Task: estimate the r2SCAN meta-GGA result for Cr2 N6 Nb3 [P6_3/mcm].
Answer: K_0 234 GPa

Task: estimate the r2SCAN meta-GGA result for O4 Ru1 Tc1 [P2_1].
Answer: density 6.93 g/cc, energy above the convex hull of competing phases 14 meV atom⁻¹ and energy of cohesion 5.40 eV per atom

Task: estimate the r²SCAN+rVV10 result for Ga2 Ir1 O5 [C2/c].
Answer: net magnetization 0.00 Bohr magnetons per atom

Task: estimate the SCAN result for Cu2NbSbO6 [C2/m].
Answer: net magnetization 0.00 Bohr magnetons per atom